Calculated properties

Calculations on ReGaSi (space group P4/nmm) with r2SCAN meta-GGA yield a mean on site force constant (Re) of 321 N/m, a mean on site force constant (Ga) of 153 N/m and a mean on site force constant (Si) of 218 N/m.
Calculations on Ba2SrAl2As4 (space group C2/m) with r2SCAN+rVV10 yield a mean on site force constant (Ba) of 55 N/m, a mean on site force constant (Sr) of 90 N/m, a mean on site force constant (Al) of 123 N/m and a mean on site force constant (As) of 105 N/m.
Calculations on B2 Mn5 Si1 (space group I4/mcm) with r2SCAN meta-GGA yield a mean on site force constant (Mn) of 218 N/m, a mean on site force constant (Si) of 239 N/m and a mean on site force constant (B) of 189 N/m.
With r2SCAN+rVV10, we obtain for Mg(NH3)2Cl2 (space group Imma) a mean on site force constant (Mg) of 122 N/m, a mean on site force constant (N) of 810 N/m, a mean on site force constant (H) of 271 N/m and a mean on site force constant (Cl) of 58 N/m.
Calculations on monoclinic silicon arsenide with r2SCAN+rVV10 yield a mean on site force constant (Si) of 218 N/m and a mean on site force constant (As) of 166 N/m.
With r2SCAN meta-GGA, we obtain for Cu2 O5 Y2 (space group Pna21) a mean on site force constant (Y) of 220 N/m, a mean on site force constant (Cu) of 207 N/m and a mean on site force constant (O) of 173 N/m.
With r2SCAN meta-GGA, we obtain for Ba1 La2 O7 W1 (space group P21/c) a mean on site force constant (Ba) of 105 N/m, a mean on site force constant (La) of 194 N/m, a mean on site force constant (W) of 591 N/m and a mean on site force constant (O) of 175 N/m.
With r2SCAN+rVV10, we obtain for C6H6ClNO2 (space group P21/m) a mean on site force constant (C) of 834 N/m, a mean on site force constant (H) of 226 N/m, a mean on site force constant (O) of 487 N/m, a mean on site force constant (N) of 902 N/m and a mean on site force constant (Cl) of 45 N/m.
Calculations on As2 Ba2 Mg2 O1 (space group P63/mmc) with r2SCAN+rVV10 yield a mean on site force constant (Ba) of 86 N/m, a mean on site force constant (Mg) of 110 N/m, a mean on site force constant (As) of 86 N/m and a mean on site force constant (O) of 138 N/m.
With r2SCAN+rVV10, we obtain for Cs2CuCl4 (space group Pnma) a mean on site force constant (Cs) of 27 N/m, a mean on site force constant (Cu) of 134 N/m and a mean on site force constant (Cl) of 58 N/m.
With r2SCAN+U, we obtain for low-temperature NaTiSi2O6 pyroxene a mean on site force constant (Na) of 56 N/m, a mean on site force constant (Ti) of 300 N/m, a mean on site force constant (Si) of 728 N/m and a mean on site force constant (O) of 326 N/m.
Calculations on Cr5B3 (space group I4/mcm) with r2SCAN meta-GGA yield a mean on site force constant (Cr) of 256 N/m and a mean on site force constant (B) of 234 N/m.
Calculations on K2LiVO4 (space group C2/m) with r2SCAN meta-GGA yield a mean on site force constant (K) of 42 N/m, a mean on site force constant (Li) of 75 N/m, a mean on site force constant (V) of 834 N/m and a mean on site force constant (O) of 225 N/m.
With r2SCAN meta-GGA, we obtain for half-Heusler ErNiSb (space group F-43m) a mean on site force constant (Er) of 152 N/m, a mean on site force constant (Ni) of 97 N/m and a mean on site force constant (Sb) of 151 N/m.
With r2SCAN meta-GGA, we obtain for CsCl-type ScIr a mean on site force constant (Sc) of 169 N/m and a mean on site force constant (Ir) of 167 N/m.
Calculations on cubic Laves phase ZrW2 with r2SCAN meta-GGA yield a mean on site force constant (Zr) of 170 N/m and a mean on site force constant (W) of 272 N/m.
With r2SCAN meta-GGA, we obtain for HfZrSi2O8 (space group I-4m2) a mean on site force constant (Hf) of 372 N/m, a mean on site force constant (Zr) of 378 N/m, a mean on site force constant (Si) of 744 N/m and a mean on site force constant (O) of 321 N/m.
With r2SCAN meta-GGA, we obtain for γ-TeO2 (space group P212121) a mean on site force constant (Te) of 409 N/m and a mean on site force constant (O) of 206 N/m.
Calculations on Cd1 Cs5 F15 Ni4 (space group P63/mmc) with r2SCAN+U yield a mean on site force constant (Cs) of 42 N/m, a mean on site force constant (Cd) of 155 N/m, a mean on site force constant (Ni) of 235 N/m and a mean on site force constant (F) of 89 N/m.
Calculations on CsPd2F5 (space group Imma) with r2SCAN meta-GGA yield a mean on site force constant (Cs) of 33 N/m, a mean on site force constant (Pd) of 300 N/m and a mean on site force constant (F) of 111 N/m.
Calculations on Fe1 Ni2 Se4 (space group C2/m) with r2SCAN meta-GGA yield a mean on site force constant (Ni) of 120 N/m, a mean on site force constant (Fe) of 62 N/m and a mean on site force constant (Se) of 107 N/m.
With r2SCAN+rVV10, we obtain for rock-salt calcium selenide (space group Fm-3m) a mean on site force constant (Ca) of 81 N/m and a mean on site force constant (Se) of 87 N/m.
With r2SCAN meta-GGA, we obtain for IrGe (space group Pnma) a mean on site force constant (Ir) of 186 N/m and a mean on site force constant (Ge) of 174 N/m.
Calculations on gamma-dipotassium carbonate with r2SCAN meta-GGA yield a mean on site force constant (K) of 46 N/m, a mean on site force constant (C) of 866 N/m and a mean on site force constant (O) of 359 N/m.